Task: estimate the r2SCAN+rVV10 result for the reaction Al(CH3)3(g) → Al(CH3)2* + CH3* (dissociative adsorption) at neighbouring atoms of two dimers in one row (bare Si and bare Si) on otherwise H-terminated Si(001)-(2×1) (2.36 nm² cell) (remark: not checked against measurements).
Answer: reaction energy from separated reactants to product -2.73 eV

Task: estimate the optB88-vdW//rev-vdW-DF2 result for the splitting of surface-bound H$_{2}$O into surface-bound OH and H on the rhodium (111) surface already carrying 1.9 cyclopentadienyl ligands per square nanometer (1.57 nm² cell) (remark: not checked against measurements).
Answer: Δ$_{r}$E for separately adsorbed species -0.05 eV

Q: What does rev-vdW-DF2 give for the reaction CCHCHCO* → CCHCHC* + O* on Pt(111) (remark: not checked against measurements)?
A: The Δ$_{r}$E for separately adsorbed species is 0.78 eV.

Q: What does rev-vdW-DF2 give for the surface reaction Ni(CH$_{3}$CH(CH$_{3}$)NC(CH$_{3}$)NC(CH$_{3}$)CH$_{3}$)(ads) → Ni(ads) + CH$_{3}$CH(CH$_{3}$)NC(CH$_{3}$)NC(CH$_{3}$)CH$_{3}$(ads) on Ni$_{2}$Al$_{3}$(10$\bar{1}$1) (Al termination) (remark: this method puts whole depositions too far uphill)?
A: The Δ$_{r}$E for separately adsorbed species is -0.12 eV.

Q: What does r2SCAN+rVV10//rev-vdW-DF2 give for the reaction HfH(NH2)CpCl2* → HfHCpCl2* + NH2* on Hf/N-terminated HfN(100) (remark: this method puts whole depositions too far uphill)?
A: The Δ$_{r}$E for separately adsorbed species is 0.16 eV.

Task: estimate the r2SCAN+rVV10//rev-vdW-DF2 result for splitting of surface-bound Ir(CH$_{3}$C(O)CHC(CH$_{2}$)O)(C$_{2}$H$_{4}$)$_{2}$ into surface-bound Ir(C$_{2}$H$_{4}$)$_{2}$ and CH$_{3}$C(O)CHC(CH$_{2}$)O on iridium(100) (remark: this method puts whole depositions too far uphill; a bond is so stretched that an adsorbate may be little more than its pieces).
Answer: Δ$_{r}$E for separately adsorbed species -1.02 eV

Q: What does rev-vdW-DF2 give for SiH$_{4}$(a) → SiH$_{3}$(a) + H(a) on Si-terminated NbSi$_{2}$(10$\bar{1}$2) predosed to a coverage of 6.5 Br atoms/nm² (1.53 nm² cell) (remark: not checked against measurements; the surface itself rearranges)?
A: The Δ$_{r}$E for separately adsorbed species is -0.24 eV.

Task: estimate the r2SCAN+rVV10//rev-vdW-DF2 result for the reaction H2* + Cl* → HCl* + H* on Si-terminated C54-TiSi2(111) precovered with 10.3 Cl per nm² (1.36 nm² cell) (remark: not checked against measurements; the surface itself rearranges; the layer rearranges into a lower form than its reference; an adsorbed state may be short-lived; the layer has a lower arrangement that the search missed; may include a further rebuilding of the surface).
Answer: Δ$_{r}$E for separately adsorbed species 0.24 eV

Task: estimate the optB88-vdW//rev-vdW-DF2 result for the reaction SiH$_{2}$I$_{2}$* → SiHI$_{2}$* + H* on Si-terminated PtSi(011) (axes b < a < c) precovered with 5.1 F per nm² (1.58 nm² cell) (remark: not checked against measurements; it may split as it lands).
Answer: Δ$_{r}$E for separately adsorbed species 0.03 eV

Task: estimate the RPBE//rev-vdW-DF2 result for the reaction Cu(CH3N(CH3)CH2C(CH3)O)(dmap)* → Cu(dmap)* + CH3N(CH3)CH2C(CH3)O* on Al/Cu-terminated η2-CuAl(001) (axes b < c < a) (dmap: 1-dimethylamino-2-propoxide) (remark: this method puts whole depositions too far uphill).
Answer: Δ$_{r}$E for separately adsorbed species -1.50 eV

Q: What does rev-vdW-DF2 give for AlH(N(CH$_{3}$)$_{3}$)* → Al(N(CH$_{3}$)$_{3}$)* + H* on the Al/Ru-terminated RuAl(110) surface (remark: this method puts whole depositions too far uphill)?
A: The Δ$_{r}$E for separately adsorbed species is 0.02 eV.

Task: estimate the r2SCAN+rVV10 result for the reaction Hf-O + NH3 → Hf-NH2 + H-O of one molecule with one Hf-O bond in vitreous Hf$_{2}$Si$_{2}$O$_{5}$N$_{2}$ (at one 2.02 Å bond picked for a low transition state, with the attacked Hf bonded to 6 O, and the leaving O to 2 Hf at an angle of 104° to the bond) (remark: this method missed its lab check on reaction energies; a learned potential made the glass; other bonds change too; the search is unsure in glasses with a metal; includes a lasting rearrangement of the glass).
Answer: reaction energy relative to the gas-phase molecule and the pristine glass (negative = exothermic) -1.05 eV